B2GP-PLYP-D3(BJ)//ωB97X-D3(BJ) predicts that the gas-phase dissociative ionization e⁻ + FeCpCl(CO)2 → FeCp(CO)2⁺ + Cl + 2 e⁻ (remark: not checked against measurements) has an Eth (thermochemical, 0 K) of 10.29 eV. DFT-PBEsol predicts that polar orthorhombic (Pca21) ZrO2 with Gd on 6.25% of the cation sites and compensating vacancies on 1.56% of the O sites ((001) film at -1% biaxial strain, one quasi-random Zr30Gd2O63 cell, lowest unconstrained path found for polarization reversal in 32 formula units) (remark: not checked against measurements) has a polarisation switching barrier of 18.7 meV per formula unit. DFT (r2SCAN) gives an O atom (bonded to 3 In and 1 Zn at 1.92 to 2.30 Å) in amorphous phase of In-Ga-Zn-O with 4:1:1 cation stoichiometry (defect-free, quenched sample 2) (remark: such values missed their lab check; a learned potential made the glass) a NQCC C_Q for ¹⁷O of -0.91 MHz and a quadrupole asymmetry parameter η of 0.83. PBEsol at r2SCAN's lattice predicts that As(Si)–F(O) in quartz (SiO2) (P3221) (charge 0, C1 symmetry) has a F–Si bond length at the defect of 1.581 Å.